DFT results

formula; space group; functional; remark; ΔH_f [eV/atom]
Y9Al3S2O; P-3m1; DFT (LDA); doubtful: it includes the strain energy of another functional's geometry; -1.10
CaY3In8; R3m; DFT (r2SCAN); -; -0.47
ZrCoSi; Pnma; DFT-PBEsol; -; -0.94
YNi2In; P63/mmc; DFT (LDA); doubtful: it includes the strain energy of another functional's geometry; -0.41
CaZnOS; P63mc; DFT-PBEsol; -; -1.92
V2Ru; Cmcm; DFT-PBEsol; -; -0.29
NbTe5; Cmcm; DFT (LDA); doubtful: it includes the strain energy of another functional's geometry; -0.22
CaAgBi; Pnma; DFT (r2SCAN); -; -0.64
Ba2ZnO3; C2/c; WC; doubtful: it includes the strain energy of another functional's geometry; -2.45
NaBaAgSnS4; I-4; hybrid DFT (HSE06); doubtful: it includes the strain energy of another functional's geometry; -1.11
Sr2Ca2Bi2S; I4/mmm; WC; doubtful: it includes the strain energy of another functional's geometry; -1.40
Ca2HgBr6; C2/m; rVV10; -; -1.78
Sc5CN4; I4/m; MACE-MPA-0 (machine-learned potential); -; -1.60
LiFePb2O6; C2/c; DFT (r2SCAN); not the ground state; -1.25
Ag2AlGaS2Te2; C2; DFT (r2SCAN); -; -0.55
Ba5Zn3Cd3; P-6m2; DFT (r2SCAN); -; -0.24